Computed values

[SevenNet-0 (machine-learned potential)] Mg₂SeTe (space group Pmn2₁): formation energy = -1.1 eV/atom
[DFT-PBE] Pb6ZnSe7 (space group R-3m) (remark: doubtful: it includes the strain energy of another functional's geometry): formation energy = -0.5 eV/atom